DFT results

- orthorhombic B2 Co2 Mn1 Ni1 in Fmm2: HSE06 total magnetic moment per atom 1.2 μ_B/atom
- monoclinic Ag3 Ca2 Ga1 in Cm: PET-OMat-S (machine-learned potential) VRH shear modulus G 18.19 GPa, modulus of elasticity (Hill average) 48.41 GPa, Poisson's ratio (Voigt–Reuss–Hill average) 0.331, polycrystalline longitudinal sound velocity 3.564 km s⁻¹, polycrystalline shear wave velocity 1.793 km s⁻¹, θ_D^el 210.0 K
- RbKPo in I-4m2: r2SCAN static dielectric constant 6
- tetragonal Cl1 Cs1 F1 in I4/mmm: PBEsol effective mass of electrons 2.07 m_e